Sc2TaNbO8 [P2]; r²SCAN; lattice constant a 4.822 angstrom; unit cell dimension b 5.698 angstrom; unit cell dimension c 5.114 angstrom
MgLa$_2$Al [P4/mmm], $\mathrm{Zn_{Al}}$, on 1 of 8 sublattice sites; HSE06; DOS near E$_F$ (about ±0.4 eV) 0.641 states/eV per atom
IrCo$_3$Ni(11$\bar{2}$0) surface [R3m], film thickness 5.1 Å; BEEF-vdW; DOS near E$_F$ (about ±0.2 eV) 1.306 states/eV per atom; electron spin polarization in an energy window around E$_F$ -44.16 %; maximum local spin moment 1.880 μ_B
Cu$_3$NiTe$_4$ [P$\bar{4}$3m]; AM05; volume 23 Å^3/atom
La5ZnPb3 [P63/mcm]; HSE06; B$_0$ 50 GPa
ScAu$_2$AgGa$_2$(11$\bar{2}$0) surface [P$\bar{3}$m1], film thickness 6.7 Å; HSE06; DOS near E$_F$ (about ±0.2 eV) 0.432 states/eV per atom
LaYBi [P4/nmm], neutral $\mathrm{V_{La}}$, 24-atom cell, chemical potentials of the pure elements; PBEsol; E$_{form}$ 2.6 eV
Y$_2$MnSe$_2$S$_2$ [Imma]; PET-OMat-S (machine-learned potential); polycrystalline shear modulus in the Voigt-Reuss-Hill approximation 22.41 GPa; Hill Young's modulus E$_H$ 59.51 GPa; highest zone-center phonon frequency of the computed cell 286.0 cm⁻¹; energy of mixing ΔE$_{mix}$ (reference states: Y$_2$MnS$_4$ and Y$_2$MnSe$_4$, both in space group Fd$\bar{3}$m) 4.265 meV/atom; ν (Hill average) 0.328; longitudinal sound speed in the polycrystalline material 4.592 km/s
TaGe(001) surface [P2$_1$3], film thickness 7.6 Å; HSE12 (remark: doubtful: it includes the strain energy of another functional's geometry); surface energy 2.2 J m⁻²
ordered YP$_{0.8}$Sb$_{0.2}$ [R$\bar{3}$m]; r²SCAN; lattice constant a 4.061 angstrom; unit cell dimension c 50.73 angstrom; density ρ 4.746 g/cm^3; average nearest-neighbor distance 2.856 angstrom; shortest interatomic distance 2.817 angstrom
CrAsSe [P213], neutral H interstitial, 24-atom cell; HSE06; theoretical widest band gap in the vicinity of the Fermi level 1.203 eV; theoretical energy of the lowest unoccupied state relative to the highest occupied state 1.203 eV; M$_{tot}$ per cell 23 μ_B
Sc$_4$Ir$_2$Rh(0001) surface [R$\bar{3}$m], film thickness 7.3 Å; PBEsol; electron work function 2.8 eV
TaSn$_3$S$_6$Se$_2$, 2D form; r²SCAN (remark: doubtful); electron work function 5.5 eV
MgNi2Ga [P4/mmm], (110) surface, 4.1 Å film; HISS+SOC (remark: doubtful: it includes the strain energy of another functional's geometry); surface energy 1.4 J m⁻²
H$_2$Ti$_6$O$_{13}$ [C2/m], neutral $\mathrm{V_{O}}$ (site 4 of 7), simulation box of 42 atoms; r2SCAN+D3(BJ); M$_{tot}$ per cell 2 μ_B; maximum local spin moment 0.520 μ_B
MnFePd$_2$PtNi$_3$ [Pmmm]; PET-OMat-S (machine-learned potential); volume 13 Å^3/atom
TiSnPt$_2$Se$_8$ [Cm], 2D form, 1 ML; mBEEF; electron affinity (EA) 5.0 eV
LiUN2 [I41/amd], (001) surface, 8.3 Å film; LDA; magnetic moment per atom 0.2 μ_B/atom
Te$_2$As$_2$Se, 2D form; vdW-DF3-opt2; IP 5.1 eV
chalcopyrite BeGeAs$_2$; r²SCAN; volume 20 Å^3/atom
LiMoOsAl [F$\bar{4}$3m], neutral $\mathrm{Al_{Li}}$, 32-atom cell, chemical potentials of the pure elements; PBEsol; E$_{form}$ 0.1 eV
Mo$_2$VO$_6$(001) surface [P4$_2$/mnm], film thickness 12.5 Å; PBEsol; electron work function 4.0 eV
ZrO2 [P42/nmc], Re substituting for Zr, 1 in 16; AM05; M$_{tot}$ per cell 0.998 μ_B; maximum local spin moment 0.796 μ_B
NaLaSe$_2$ [R$\bar{3}$m]; HSE06; volume 29 Å^3/atom
Y3ScIn4 [P4/mmm], (110) surface, 12.9 Å film; rMS-RPBEl; theoretical band gap E$_g$ 0.0 eV
V$_5$Si(100) surface [Cmmm], film thickness 8.1 Å; PBEsol; surface energy 2.7 J m⁻²
BeSnPAs [I2$_1$2$_1$2$_1$], $\mathrm{Nb_{Sn}}$, on 1 of 8 sublattice sites; PBEsol; M$_{tot}$ per cell 1 μ_B; maximum local spin moment 0.518 μ_B
AuCuIn4 [P4/mmm], (101) surface, 3.7 Å film; HSE06 (remark: doubtful: it includes the strain energy of another functional's geometry); surface energy 0.6 J m⁻²
Bi4SeTe5 [P2/m]; r2SCAN+D3(BJ) (remark: doubtful); k at 589 nm 3.601
Ca$_3$Mg$_4$(0001) surface [P6$_3$/m], film thickness 8.2 Å; LDA; electron work function 2.5 eV
Cu$_2$CdSnS$_2$Se$_2$ [C2], $\mathrm{As_{Se}}$, on 1 of 8 sublattice sites; PBEsol; substitutional energy 1.0 eV
double perovskite La$_2$NiPtO$_6$(010) surface, film thickness 8.5 Å; HSE06; magnetic moment per atom 0.1 μ_B/atom